| compound | space group | functional | result |
|---|---|---|---|
| Zn<sub>3</sub>AuPt<sub>2</sub> | P4/mmm | MACE-MPA-0 (machine-learned potential) | frequency of the lowest Γ-point optical mode (negative values denote imaginary frequencies) 43.87 1/cm |
| In2GaAlN4 | P3m1 | LAK | calculated bandgap 1.14 eV |